According to r2SCAN meta-GGA, AlTa (Cmmm, no. 65) has a spectral extent of optical hyperbolicity of 0.00 eV and an average interband ε₂ between 800 and 2500 nm of 48.
According to r2SCAN meta-GGA, NbVGaC (P-3m1) has a minimum V–C interatomic distance of 2.04 Å, a minimum Nb–C interatomic distance of 2.17 Å and a minimum V–Ga interatomic distance of 2.70 Å.